Calculated properties

| compound | symmetry | system | theory | net spin on the atom (in its Voronoi cell) [electrons] |
|---|---|---|---|---|
| diamond cubic Si | Fd-3m | B on Si's site next to interstitial Fe, charge 0, spin 3/2, about C3v symmetry, nucleus: Fe with 1 B at 2.26 Å and 9 Si at 2.40 to 2.81 Å, part of the defect and with the most spin | PBEsol on HSE06 geometries | 2.139 |